Cu2SiTe3 [Cc]; r2SCAN; volume: 26 Å³ per atom
In4P2AsSb [P3m1]; r2SCAN; formation energy: -0.3 eV per atom
Y3Sb2Te [P-3m1]; PBEsol (remark: without LO-TO splitting); highest zone-center phonon frequency: 181 cm⁻¹
C12H12Br2Cl2AuN2 [P-1], +1.2% uniaxial strain along [100]; rVV10; density of states within about 0.4 eV of the Fermi level: 0.091 states/eV per atom
Co-Ag-Al compound Co5AgAl6 [Cmmm]; PET-OMat-S (machine-learned potential); lowest optical phonon at the zone centre (negative if imaginary): 111.9 cm⁻¹
La2NBi [P4/nmm]; PBEsol; density of states within about 0.2 eV of the Fermi level: 0.143 states/eV per atom
Zr2Ru3PtSi2Ge [Amm2]; vdW-DF2; calculated band gap: 0.0 eV
chromium silver cadmium selenide (Cr4AgCdSe8) [F-43m]; PBEsol; bulk modulus: 77 GPa